the reaction AlCl4* → AlCl3* + Cl* on Al-terminated θ-CuAl2(001) was studied in r2SCAN+rVV10//rev-vdW-DF2 (remark: the same calculation in rev-vdW-DF2 missed its lab check), where its E_a from the adsorbed reactant equals 0.13 eV.

Within optB88-vdW//rev-vdW-DF2, the reaction Ir(cod)(Cp)* → Ir(cod)* + (Cp)* on Ir(211) (cod: 1,5-cyclooctadiene) (remark: the same calculation in rev-vdW-DF2 missed its lab check; the path may rise further; only an estimate, as no saddle converged) is found to have an E_a from the adsorbed reactant of 0.57 eV and an apparent activation barrier, referenced to the gas-phase reactant of -1.68 eV.

the reaction Al(CH3CH(CH2)CH3)(N(CH3)2)* → Al(N(CH3)2)* + CH3CH(CH2)CH3* on Al-terminated Al3Ti(110) was studied in rev-vdW-DF2 (remark: this method missed its lab check; the top lies below the separated reactants or products), where its E_a from the adsorbed reactant equals 0.87 eV.

Within rev-vdW-DF2, the reaction Al(CH3CH(CH2)CH3)2(N(CH3)2)* → Al(CH3CH(CH2)CH3)2* + N(CH3)2* on Al-terminated γ-TiAl(110) (remark: this method missed its lab check) is found to have an E_a from the adsorbed reactant of 0.63 eV and an apparent activation barrier, referenced to the gas-phase reactant of -1.24 eV.

Within RPBE//rev-vdW-DF2, the reaction H2* → 2 H* on Si-terminated tetragonal MoSi2(112) precovered with 12.1 Si per nm² (surface cell area 1.24 nm²) (remark: the surface itself rearranges; the layer rearranges into a lower form than its reference) is found to have an E_a from the adsorbed reactant of 0.80 eV, an E_a,rev (from separately adsorbed products) of 1.81 eV and an apparent activation barrier, referenced to the gas-phase reactant of 0.83 eV.

Within optB88-vdW//rev-vdW-DF2, the loss of one F atom from adsorbed MoO2F2 to the Mo(321) surface, leaving MoO2F* and F* (remark: the same calculation in rev-vdW-DF2 missed its lab check; it probably has a faster way to split) is found to have an E_a from the adsorbed reactant of 0.34 eV and an apparent activation barrier, referenced to the gas-phase reactant of -4.82 eV.

the reaction Al(acac)(CH3)* → Al(acac)* + CH3* on Al/Co-terminated CoAl(110) (acac: acetylacetonate) was studied in RPBE//rev-vdW-DF2 (remark: the program warned about an electronic state; the top lies below the separated reactants or products), where its E_a from the adsorbed reactant equals -0.28 eV.

the loss of one H atom from adsorbed BHCl2 to the Rh(111) surface, leaving BCl2* and H* was studied in r2SCAN+rVV10//rev-vdW-DF2 (remark: the same calculation in rev-vdW-DF2 missed its lab check; the slab's lower magnetic state isn't used), where its E_a from the adsorbed reactant equals 0.05 eV and its apparent activation barrier, referenced to the gas-phase reactant equals -2.14 eV.

the elementary step CH3CCHN(CH3)CH3* → CH3CCN(CH3)CH3* + H* at the Al/Ni-terminated (110) surface of NiAl was studied in r2SCAN+rVV10//rev-vdW-DF2 (remark: the same calculation in rev-vdW-DF2 missed its lab check), where its E_a from the adsorbed reactant equals 0.66 eV.

the elementary step SiHCl3* → SiHCl2* + Cl* at the Ni/Si-terminated (111) surface of NiSi was studied in optB88-vdW//rev-vdW-DF2 (remark: the same calculation in rev-vdW-DF2 missed its lab check; a lower path, on which other bonds change too, may exist), where its E_a from the adsorbed reactant equals 0.75 eV and its apparent activation barrier, referenced to the gas-phase reactant equals 0.25 eV.

surface decomposition of HCN* to CN* + H* on the Si termination of Mo5Si3(110) was studied in rev-vdW-DF2 (remark: this method missed its lab check; a much lower path may exist), where its E_a from the adsorbed reactant equals 1.04 eV and its apparent activation barrier, referenced to the gas-phase reactant equals -0.61 eV.

the TiSi2(131) surface step SiF3(ad) → SiF2(ad) + F(ad) (Strukturbericht C54, Si/Ti-terminated, cell edges a < b < c) was studied in rev-vdW-DF2 (remark: this method missed its lab check), where its E_a from the adsorbed reactant equals 0.12 eV.

Within optB88-vdW//rev-vdW-DF2, the dissociation of adsorbed C2H6 into 2 adsorbed CH3 on Si-terminated IrSi(011) (lattice parameters b < a < c) (remark: the same calculation in rev-vdW-DF2 missed its lab check) is found to have an E_a from the adsorbed reactant of 2.19 eV and an apparent activation barrier, referenced to the gas-phase reactant of 1.88 eV.

Within RPBE//rev-vdW-DF2, the loss of one H atom from adsorbed HCHO to the W(110) surface, leaving HCO* and H* is found to have an E_a from the adsorbed reactant of 0.35 eV and an apparent activation barrier, referenced to the gas-phase reactant of -1.32 eV.

the reaction CH3OH* → CH3O* + H* on Ni-terminated δ-Ni2Si(100) (axes b < a < c) was studied in r2SCAN+rVV10//rev-vdW-DF2 (remark: the same calculation in rev-vdW-DF2 missed its lab check), where its E_a from the adsorbed reactant equals 1.05 eV and its apparent activation barrier, referenced to the gas-phase reactant equals 0.06 eV.

Within r2SCAN+rVV10//rev-vdW-DF2, surface decomposition of AlClF2* to AlF2* + Cl* on the Al termination of Al3Ta(110) (remark: the same calculation in rev-vdW-DF2 missed its lab check) is found to have an E_a from the adsorbed reactant of 0.90 eV and an apparent activation barrier, referenced to the gas-phase reactant of -1.80 eV.